Computed values

crystal & symmetry & theory & result \\
\hline
orthorhombic SrPd$_5$Si$_2$ (strontium palladium silicide) & Immm & r2SCAN & real part of the dielectric function at 633 nm -4.5; dielectric loss factor ε″ at 633 nm wavelength 17 \\
beta-distrontium silicate & - & r2SCAN & Pugh ratio (K/G) 1.84; longitudinal sound velocity v$_L$ 5.90 km s⁻¹; shear sound velocity 3.31 km s⁻¹; v$_m$ 3.69 km s⁻¹; Debye characteristic temperature 456 K; theoretical minimum κ$_L$ 1.2 W/mK \\